Simulation summary

transition-state theory with Eckart tunneling on PW6B95-D3(BJ)//ωB97X-D3(BJ) gives the silylation channel of the gas-phase TiCl₄ + SiH₄ reaction leading to Ti(SiH₃)Cl₃ + HCl (remark: not checked against measurements) a decadic logarithm of the reaction rate constant in cm³ per molecule per second at 100 °C in the high-pressure limit of -38.5, a decadic logarithm of the reaction rate constant in cm³ per molecule per second at 200 °C in the high-pressure limit of -33.0, a decadic logarithm of the reaction rate constant in cm³ per molecule per second at 300 °C in the high-pressure limit of -29.3 and a decadic logarithm of the reaction rate constant in cm³ per molecule per second at 400 °C in the high-pressure limit of -26.7. transition-state theory with Eckart tunneling on r2SCAN-D4//ωB97X-D3(BJ) predicts that the gas-phase protolysis Pt(MeCp)(CH3)3 + HCl → Pt(CH3)3Cl + MeCpH (MeCpH: 1-methylcyclopentadiene) (remark: the same calculation in ωB97M-V missed its lab check on rates; a lower saddle may exist) has a decadic logarithm of the reaction rate constant in cm³ per molecule per second at 100 °C in the high-pressure limit of -20.7, a decadic logarithm of the reaction rate constant in cm³ per molecule per second at 200 °C in the high-pressure limit of -19.2, a decadic logarithm of the reaction rate constant in cm³ per molecule per second at 300 °C in the high-pressure limit of -18.2 and a decadic logarithm of the reaction rate constant in cm³ per molecule per second at 400 °C in the high-pressure limit of -17.4. transition-state theory with Eckart tunneling on PBE0-D3(BJ)//ωB97X-D3(BJ) gives the metathesis reaction BCl₃ + Si₂H₆ → BHCl₂ + SiH₃SiH₂Cl in the gas phase (remark: not checked against measurements) a decadic logarithm of the reaction rate constant in cm³ per molecule per second at 100 °C in the high-pressure limit of -26.0, a decadic logarithm of the reaction rate constant in cm³ per molecule per second at 200 °C in the high-pressure limit of -23.4, a decadic logarithm of the reaction rate constant in cm³ per molecule per second at 300 °C in the high-pressure limit of -21.7 and a decadic logarithm of the reaction rate constant in cm³ per molecule per second at 400 °C in the high-pressure limit of -20.5. transition-state theory with Eckart tunneling on r2SCAN-D4//ωB97X-D3(BJ) predicts that the addition WO₂Cl₂(g) + Si₂H₆(g) → W(SiH₃O)₂Cl₂(g) (remark: not checked against measurements; spin-contaminated; needs a change of spin, so may be far slower; may be far slower at low pressure; a path in another spin may be far faster; strong spin-orbit coupling is left out) has a log10(k∞/cm³ molecule⁻¹ s⁻¹) at 100 °C on the singlet surface of -39.9, a log10(k∞/cm³ molecule⁻¹ s⁻¹) at 200 °C on the singlet surface of -34.6, a log10(k∞/cm³ molecule⁻¹ s⁻¹) at 300 °C on the singlet surface of -31.1 and a log10(k∞/cm³ molecule⁻¹ s⁻¹) at 400 °C on the singlet surface of -28.6. transition-state theory with Eckart tunneling on ωB97M-V//ωB97X-D3(BJ) gives the gas-phase ligand exchange MoO2F2 + AlH3 → MoH(O)2F + AlH2F (remark: not checked against measurements; in ωB97M-V at 300 °C it's limited by collisions, so only an upper bound; overstated, as the saddle lies below the reactants; the pair may be trapped as a complex; a second search found a slower path, over a saddle) a decadic logarithm of the reaction rate constant in cm³ per molecule per second at 100 °C in the high-pressure limit of -9.4, a decadic logarithm of the reaction rate constant in cm³ per molecule per second at 200 °C in the high-pressure limit of -9.3, a decadic logarithm of the reaction rate constant in cm³ per molecule per second at 300 °C in the high-pressure limit of -9.3 and a decadic logarithm of the reaction rate constant in cm³ per molecule per second at 400 °C in the high-pressure limit of -9.2. transition-state theory with Eckart tunneling on PW6B95-D3(BJ)//ωB97X-D3(BJ) gives the gas-phase reaction WOCl₄ + N₂H₄ → WO(NH₂NH)Cl₃ + HCl (remark: the same calculation in ωB97M-V missed its lab check on rates; overstated, as the saddle lies below the reactants) a decadic logarithm of the reaction rate constant in cm³ per molecule per second at 100 °C in the high-pressure limit of -14.1, a decadic logarithm of the reaction rate constant in cm³ per molecule per second at 200 °C in the high-pressure limit of -14.2, a decadic logarithm of the reaction rate constant in cm³ per molecule per second at 300 °C in the high-pressure limit of -14.3 and a decadic logarithm of the reaction rate constant in cm³ per molecule per second at 400 °C in the high-pressure limit of -14.3. transition-state theory with Eckart tunneling on PW6B95-D3(BJ)//ωB97X-D3(BJ) gives the gas-phase reaction TiF₄ + CH₃OH → Ti(CH₃O)F₃ + HF (remark: the same calculation in ωB97M-V missed its lab check on rates) a decadic logarithm of the reaction rate constant in cm³ per molecule per second at 100 °C in the high-pressure limit of -16.5, a decadic logarithm of the reaction rate constant in cm³ per molecule per second at 200 °C in the high-pressure limit of -15.9, a decadic logarithm of the reaction rate constant in cm³ per molecule per second at 300 °C in the high-pressure limit of -15.5 and a decadic logarithm of the reaction rate constant in cm³ per molecule per second at 400 °C in the high-pressure limit of -15.1. transition-state theory with Eckart tunneling on ωB97M-V//ωB97X-D3(BJ) predicts that the gas-phase protolysis SiH3N(CH3)2 + HCl → SiH3Cl + HN(CH3)2 (remark: this method missed its lab check on rates; overstated, as the saddle lies below the reactants) has a decadic logarithm of the reaction rate constant in cm³ per molecule per second at 100 °C in the high-pressure limit of -11.3, a decadic logarithm of the reaction rate constant in cm³ per molecule per second at 200 °C in the high-pressure limit of -11.8, a decadic logarithm of the reaction rate constant in cm³ per molecule per second at 300 °C in the high-pressure limit of -12.2 and a decadic logarithm of the reaction rate constant in cm³ per molecule per second at 400 °C in the high-pressure limit of -12.4. transition-state theory with Eckart tunneling on ωB97M-V//ωB97X-D3(BJ) predicts that the gas-phase reaction Si(CH3)3(OCH3) + Si(OH)(NH2)3 → Si(CH3)3(OSi(NH2)3) + CH3OH (second reactant: a molecular model of a silanol on nitride; surface modeled: silicon nitride) (remark: not checked against measurements) has a decadic logarithm of the reaction rate constant in cm³ per molecule per second at 100 °C in the high-pressure limit of -31.8, a decadic logarithm of the reaction rate constant in cm³ per molecule per second at 200 °C in the high-pressure limit of -28.6, a decadic logarithm of the reaction rate constant in cm³ per molecule per second at 300 °C in the high-pressure limit of -26.6 and a decadic logarithm of the reaction rate constant in cm³ per molecule per second at 400 °C in the high-pressure limit of -25.1. transition-state theory with Eckart tunneling on PBE0-D3(BJ)//ωB97X-D3(BJ) gives the gas-phase reaction BBr₃ + HCOOH → BBr₂OCHO + HBr (remark: the same calculation in ωB97M-V missed its lab check on rates; overstated, as the saddle lies below the reactants) a decadic logarithm of the reaction rate constant in cm³ per molecule per second at 100 °C in the high-pressure limit of -12.4, a decadic logarithm of the reaction rate constant in cm³ per molecule per second at 200 °C in the high-pressure limit of -12.8, a decadic logarithm of the reaction rate constant in cm³ per molecule per second at 300 °C in the high-pressure limit of -13.1 and a decadic logarithm of the reaction rate constant in cm³ per molecule per second at 400 °C in the high-pressure limit of -13.2. transition-state theory with Eckart tunneling on PW6B95-D3(BJ)//ωB97X-D3(BJ) predicts that the vapor-phase abstraction reaction between CuI and SiH₃ that yields a free Cu atom and SiH₃I (remark: not checked against measurements; overstated, as the saddle lies below the reactants) has a decadic logarithm of the reaction rate constant in cm³ per molecule per second at 100 °C in the high-pressure limit of -9.4, a decadic logarithm of the reaction rate constant in cm³ per molecule per second at 200 °C in the high-pressure limit of -9.3, a decadic logarithm of the reaction rate constant in cm³ per molecule per second at 300 °C in the high-pressure limit of -9.3 and a decadic logarithm of the reaction rate constant in cm³ per molecule per second at 400 °C in the high-pressure limit of -9.4. transition-state theory with Eckart tunneling on CCSD(T)//ωB97X-D3(BJ) predicts that the gas-phase silylation Cu(Me-amd) + SiH4 → Cu(SiH3) + HMe-amd (HMe-amd: N,N'-dimethylacetamidine, Me-amd: N,N'-dimethylacetamidinate) (remark: not checked against measurements; overstated, as the saddle lies below the reactants; the pair may be trapped as a complex; its basis overbinds saddles with such heavy atoms, so the barrier is probably too low) has a decadic logarithm of the reaction rate constant in cm³ per molecule per second at 100 °C in the high-pressure limit of -11.7, a decadic logarithm of the reaction rate constant in cm³ per molecule per second at 200 °C in the high-pressure limit of -12.1, a decadic logarithm of the reaction rate constant in cm³ per molecule per second at 300 °C in the high-pressure limit of -12.3 and a decadic logarithm of the reaction rate constant in cm³ per molecule per second at 400 °C in the high-pressure limit of -12.4. transition-state theory with Eckart tunneling on r2SCAN-D4//ωB97X-D3(BJ) gives the gas-phase reaction HfCl4 + Si(OCH3)(OSiH3)3 → Hf(OSi(OSiH3)3)Cl3 + CH3Cl (second reactant: a molecular model of a methoxy group; surface modeled: silica) (remark: not checked against measurements; another of the model's groups binds in the highest saddle, which may lie too low) a decadic logarithm of the reaction rate constant in cm³ per molecule per second at 100 °C in the high-pressure limit of -36.1, a decadic logarithm of the reaction rate constant in cm³ per molecule per second at 200 °C in the high-pressure limit of -32.0, a decadic logarithm of the reaction rate constant in cm³ per molecule per second at 300 °C in the high-pressure limit of -29.2 and a decadic logarithm of the reaction rate constant in cm³ per molecule per second at 400 °C in the high-pressure limit of -27.2. transition-state theory with Eckart tunneling on PBE0-D3(BJ)//ωB97X-D3(BJ) gives the metathesis reaction SiH₃N(CH₃)₂ + SiCl₄ → SiH₂ClN(CH₃)₂ + SiHCl₃ in the gas phase (remark: not checked against measurements) a decadic logarithm of the reaction rate constant in cm³ per molecule per second at 100 °C in the high-pressure limit of -32.7, a decadic logarithm of the reaction rate constant in cm³ per molecule per second at 200 °C in the high-pressure limit of -29.0, a decadic logarithm of the reaction rate constant in cm³ per molecule per second at 300 °C in the high-pressure limit of -26.6 and a decadic logarithm of the reaction rate constant in cm³ per molecule per second at 400 °C in the high-pressure limit of -24.9. transition-state theory with Eckart tunneling on PW6B95-D3(BJ)//ωB97X-D3(BJ) predicts that the gas-phase ligand exchange Rh(C2H4)2(acac) + AlH3 → RhH(C2H4)2 + AlH2(acac) (acac: acetylacetonate) (remark: not checked against measurements; in ωB97M-V at 300 °C it's limited by collisions, so only an upper bound; overstated, as the saddle lies below the reactants) has a decadic logarithm of the reaction rate constant in cm³ per molecule per second at 100 °C in the high-pressure limit of -9.4, a decadic logarithm of the reaction rate constant in cm³ per molecule per second at 200 °C in the high-pressure limit of -9.3, a decadic logarithm of the reaction rate constant in cm³ per molecule per second at 300 °C in the high-pressure limit of -9.3 and a decadic logarithm of the reaction rate constant in cm³ per molecule per second at 400 °C in the high-pressure limit of -9.2. transition-state theory with Eckart tunneling on r2SCAN-D4//ωB97X-D3(BJ) gives the gas-phase silylation SiF4 + Si2H6 → SiH3SiF3 + SiH3F (remark: not checked against measurements) a decadic logarithm of the reaction rate constant in cm³ per molecule per second at 100 °C in the high-pressure limit of -45.5, a decadic logarithm of the reaction rate constant in cm³ per molecule per second at 200 °C in the high-pressure limit of -38.8, a decadic logarithm of the reaction rate constant in cm³ per molecule per second at 300 °C in the high-pressure limit of -34.4 and a decadic logarithm of the reaction rate constant in cm³ per molecule per second at 400 °C in the high-pressure limit of -31.2. transition-state theory with Eckart tunneling on PW6B95-D3(BJ)//ωB97X-D3(BJ) gives the gas-phase ligand exchange RuF5 + Si2H6 → RuHF4 + SiH3SiH2F (remark: not checked against measurements; in ωB97M-V at 300 °C it's limited by collisions, so only an upper bound; overstated, as the saddle lies below the reactants) a decadic logarithm of the reaction rate constant in cm³ per molecule per second at 100 °C in the high-pressure limit of -9.5, a decadic logarithm of the reaction rate constant in cm³ per molecule per second at 200 °C in the high-pressure limit of -9.5, a decadic logarithm of the reaction rate constant in cm³ per molecule per second at 300 °C in the high-pressure limit of -9.6 and a decadic logarithm of the reaction rate constant in cm³ per molecule per second at 400 °C in the high-pressure limit of -10.0. transition-state theory with Eckart tunneling on PBE0-D3(BJ)//ωB97X-D3(BJ) gives the gas-phase addition RuO4 + SiH2Cl2 → RuO3(SiH2ClO)Cl (remark: not checked against measurements; may be far slower at low pressure) a decadic logarithm of the reaction rate constant in cm³ per molecule per second at 100 °C in the high-pressure limit of -29.6, a decadic logarithm of the reaction rate constant in cm³ per molecule per second at 200 °C in the high-pressure limit of -26.3, a decadic logarithm of the reaction rate constant in cm³ per molecule per second at 300 °C in the high-pressure limit of -24.1 and a decadic logarithm of the reaction rate constant in cm³ per molecule per second at 400 °C in the high-pressure limit of -22.5. transition-state theory with Eckart tunneling on PBE0-D3(BJ)//ωB97X-D3(BJ) predicts that the gas-phase ligand-exchange pathway from SiCl(CH₃)₃ + SiH₃N(CH₃)₂ to Si(CH₃)₃(N(CH₃)₂) + SiH₃Cl (remark: not checked against measurements) has a decadic logarithm of the reaction rate constant in cm³ per molecule per second at 100 °C in the high-pressure limit of -32.9, a decadic logarithm of the reaction rate constant in cm³ per molecule per second at 200 °C in the high-pressure limit of -29.4, a decadic logarithm of the reaction rate constant in cm³ per molecule per second at 300 °C in the high-pressure limit of -27.1 and a decadic logarithm of the reaction rate constant in cm³ per molecule per second at 400 °C in the high-pressure limit of -25.5. transition-state theory with Eckart tunneling on ωB97M-V//ωB97X-D3(BJ) predicts that the gas-phase reaction Ru(C2H5)Cp(CO)2 + Si(NH2)4 → Ru(NHSi(NH2)3)(C2H5)(CO)2 + CpH (second reactant: a molecular model of an amino group; surface modeled: silicon nitride) (remark: not checked against measurements; another of the model's groups binds in the highest saddle, which may lie too low) has a decadic logarithm of the reaction rate constant in cm³ per molecule per second at 100 °C in the high-pressure limit of -31.1, a decadic logarithm of the reaction rate constant in cm³ per molecule per second at 200 °C in the high-pressure limit of -28.0, a decadic logarithm of the reaction rate constant in cm³ per molecule per second at 300 °C in the high-pressure limit of -25.9 and a decadic logarithm of the reaction rate constant in cm³ per molecule per second at 400 °C in the high-pressure limit of -24.5. transition-state theory with Eckart tunneling on ωB97M-V//ωB97X-D3(BJ) gives the gas-phase reaction H2O + Si(OCH3)(OSiH3)3 → CH3OH + Si(OH)(OSiH3)3 (second reactant: a molecular model of a methoxy group; surface modeled: silica) (remark: not checked against measurements) a decadic logarithm of the reaction rate constant in cm³ per molecule per second at 100 °C in the high-pressure limit of -27.4, a decadic logarithm of the reaction rate constant in cm³ per molecule per second at 200 °C in the high-pressure limit of -24.8, a decadic logarithm of the reaction rate constant in cm³ per molecule per second at 300 °C in the high-pressure limit of -23.0 and a decadic logarithm of the reaction rate constant in cm³ per molecule per second at 400 °C in the high-pressure limit of -21.8. transition-state theory with Eckart tunneling on r2SCAN-D4//ωB97X-D3(BJ) predicts that the gas-phase addition Mo((CH3)3CN)2(N(CH3)2)2 + NH3 → Mo((CH3)3CNH)((CH3)3CN)(N(CH3)2)2(NH2) (remark: not checked against measurements; may be far slower at low pressure) has a decadic logarithm of the reaction rate constant in cm³ per molecule per second at 100 °C in the high-pressure limit of -28.0, a decadic logarithm of the reaction rate constant in cm³ per molecule per second at 200 °C in the high-pressure limit of -25.3, a decadic logarithm of the reaction rate constant in cm³ per molecule per second at 300 °C in the high-pressure limit of -23.4 and a decadic logarithm of the reaction rate constant in cm³ per molecule per second at 400 °C in the high-pressure limit of -22.1. transition-state theory with Eckart tunneling on ωB97M-V//ωB97X-D3(BJ) predicts that the gas-phase protolysis MoH2Cp2 + CH3OH → MoH2(CH3O)Cp + CpH (remark: this method missed its lab check on rates) has a decadic logarithm of the reaction rate constant in cm³ per molecule per second at 100 °C in the high-pressure limit of -38.7, a decadic logarithm of the reaction rate constant in cm³ per molecule per second at 200 °C in the high-pressure limit of -33.7, a decadic logarithm of the reaction rate constant in cm³ per molecule per second at 300 °C in the high-pressure limit of -30.3 and a decadic logarithm of the reaction rate constant in cm³ per molecule per second at 400 °C in the high-pressure limit of -27.9. transition-state theory with Eckart tunneling on ωB97M-V//ωB97X-D3(BJ) gives the silylation channel of the gas-phase Al(CH₃)₂Cl + SiHCl₃ reaction leading to Al(SiCl₃)(CH₃)₂ + HCl (remark: not checked against measurements) a decadic logarithm of the reaction rate constant in cm³ per molecule per second at 100 °C in the high-pressure limit of -37.7, a decadic logarithm of the reaction rate constant in cm³ per molecule per second at 200 °C in the high-pressure limit of -32.9, a decadic logarithm of the reaction rate constant in cm³ per molecule per second at 300 °C in the high-pressure limit of -29.7 and a decadic logarithm of the reaction rate constant in cm³ per molecule per second at 400 °C in the high-pressure limit of -27.4. transition-state theory with Eckart tunneling on r2SCAN-D4//ωB97X-D3(BJ) gives the metathesis reaction SnCl₂ + Si₂H₆ → SnHCl + SiH₃SiH₂Cl in the gas phase (remark: not checked against measurements) a decadic logarithm of the reaction rate constant in cm³ per molecule per second at 100 °C in the high-pressure limit of -23.8, a decadic logarithm of the reaction rate constant in cm³ per molecule per second at 200 °C in the high-pressure limit of -21.8, a decadic logarithm of the reaction rate constant in cm³ per molecule per second at 300 °C in the high-pressure limit of -20.5 and a decadic logarithm of the reaction rate constant in cm³ per molecule per second at 400 °C in the high-pressure limit of -19.6. transition-state theory with Eckart tunneling on PBE0-D3(BJ)//ωB97X-D3(BJ) predicts that the gas-phase reaction SiCl3(CH2CH2CH3) + cyclo[OSiH2OSiH2OSiH2OSiH2] → SiCl2(CH2CH2CH3)(OSiH2OSiH2OSiH2OSiH2Cl) (second reactant: a molecular model of a siloxane ring of four Si; surface modeled: silica) (remark: not checked against measurements; part of the path wasn't followed, so the barrier may be higher) has a decadic logarithm of the reaction rate constant in cm³ per molecule per second at 100 °C in the high-pressure limit of -31.9, a decadic logarithm of the reaction rate constant in cm³ per molecule per second at 200 °C in the high-pressure limit of -28.7, a decadic logarithm of the reaction rate constant in cm³ per molecule per second at 300 °C in the high-pressure limit of -26.5 and a decadic logarithm of the reaction rate constant in cm³ per molecule per second at 400 °C in the high-pressure limit of -25.0. transition-state theory with Eckart tunneling on r2SCAN-D4//ωB97X-D3(BJ) predicts that the gas-phase reaction Ru(cyclo[CHCHCHCHN])(EtCp) + SiH(NH2)3 → RuH(cyclo[CHCHCHCHN]) + Si(NH2)3(cyclo[C(CH2CH3)CHCHCHCH]) (second reactant: a molecular model of a hydride on nitride; surface modeled: silicon nitride) (remark: not checked against measurements; in ωB97M-V at 300 °C it's limited by the products' separation, so only an upper bound; another of the model's groups binds in the highest saddle, which may lie too low) has a decadic logarithm of the reaction rate constant in cm³ per molecule per second at 100 °C in the high-pressure limit of -56.5, a decadic logarithm of the reaction rate constant in cm³ per molecule per second at 200 °C in the high-pressure limit of -46.2, a decadic logarithm of the reaction rate constant in cm³ per molecule per second at 300 °C in the high-pressure limit of -39.5 and a decadic logarithm of the reaction rate constant in cm³ per molecule per second at 400 °C in the high-pressure limit of -34.8. transition-state theory with Eckart tunneling on r2SCAN-D4//ωB97X-D3(BJ) predicts that the gas-phase abstraction Mo((CH3)3CN)2(N(CH3)2)2 + H → Mo(CH3C(CH2)(CH3)N)((CH3)3CN)(N(CH3)2)2 + H2 (remark: not checked against measurements) has a decadic logarithm of the reaction rate constant in cm³ per molecule per second at 100 °C in the high-pressure limit of -11.9, a decadic logarithm of the reaction rate constant in cm³ per molecule per second at 200 °C in the high-pressure limit of -11.6, a decadic logarithm of the reaction rate constant in cm³ per molecule per second at 300 °C in the high-pressure limit of -11.3 and a decadic logarithm of the reaction rate constant in cm³ per molecule per second at 400 °C in the high-pressure limit of -11.2. transition-state theory with Eckart tunneling on PW6B95-D3(BJ)//ωB97X-D3(BJ) gives the gas-phase reaction Si(CH3)2(N(CH3)2)2 + cyclo[OSiH2OSiH2OSiH2] → Si(CH3)2(N(CH3)2)(OSiH2OSiH2OSiH2N(CH3)2) (second reactant: a molecular model of a siloxane ring of three Si; surface modeled: silica) (remark: not checked against measurements) a decadic logarithm of the reaction rate constant in cm³ per molecule per second at 100 °C in the high-pressure limit of -25.3, a decadic logarithm of the reaction rate constant in cm³ per molecule per second at 200 °C in the high-pressure limit of -23.6, a decadic logarithm of the reaction rate constant in cm³ per molecule per second at 300 °C in the high-pressure limit of -22.5 and a decadic logarithm of the reaction rate constant in cm³ per molecule per second at 400 °C in the high-pressure limit of -21.7. transition-state theory with Eckart tunneling on PW6B95-D3(BJ)//ωB97X-D3(BJ) predicts that the gas-phase reaction SiH₂Cl₂ + N₂H₄ → SiHCl₂NHNH₂ + H₂ (remark: the same calculation in ωB97M-V missed its lab check on rates) has a decadic logarithm of the reaction rate constant in cm³ per molecule per second at 100 °C in the high-pressure limit of -31.4, a decadic logarithm of the reaction rate constant in cm³ per molecule per second at 200 °C in the high-pressure limit of -28.0, a decadic logarithm of the reaction rate constant in cm³ per molecule per second at 300 °C in the high-pressure limit of -25.6 and a decadic logarithm of the reaction rate constant in cm³ per molecule per second at 400 °C in the high-pressure limit of -23.8. transition-state theory with Eckart tunneling on r2SCAN-D4//ωB97X-D3(BJ) gives the gas-phase oxidative addition Ir(EtCp) + NH3 → IrH(EtCp)(NH2) (remark: the same calculation in ωB97M-V missed its lab check on rates; in ωB97M-V at 300 °C it's limited by collisions, so only an upper bound; needs a change of spin, so may be far slower; overstated, as the saddle lies below the reactants; may be far slower at low pressure; strong spin-orbit coupling is left out) a log10 of the high-pressure-limit rate constant (cm³ molecule⁻¹ s⁻¹) for the triplet pathway at 100 °C of -9.3, a log10 of the high-pressure-limit rate constant (cm³ molecule⁻¹ s⁻¹) for the triplet pathway at 200 °C of -9.2, a log10 of the high-pressure-limit rate constant (cm³ molecule⁻¹ s⁻¹) for the triplet pathway at 300 °C of -9.2 and a log10 of the high-pressure-limit rate constant (cm³ molecule⁻¹ s⁻¹) for the triplet pathway at 400 °C of -9.1. transition-state theory with Eckart tunneling on PW6B95-D3(BJ)//ωB97X-D3(BJ) predicts that the gas-phase reaction MoCl5 + SiH(OSiH3)3 → MoHCl4 + SiCl(OSiH3)3 (second reactant: a molecular model of a hydride; surface modeled: silica) (remark: not checked against measurements) has a decadic logarithm of the reaction rate constant in cm³ per molecule per second at 100 °C in the high-pressure limit of -19.8, a decadic logarithm of the reaction rate constant in cm³ per molecule per second at 200 °C in the high-pressure limit of -19.0, a decadic logarithm of the reaction rate constant in cm³ per molecule per second at 300 °C in the high-pressure limit of -18.5 and a decadic logarithm of the reaction rate constant in cm³ per molecule per second at 400 °C in the high-pressure limit of -18.1.